Calculated properties

r²SCAN run on PdAgAu2 (P4/mmm) finished: D_calc = 15.07 g/cm³, formation energy with respect to competing phases = -4 meV per atom, cohesive energy of the solid = 3.55 eV per atom, density of states at the Fermi level = 0.28 per eV per atom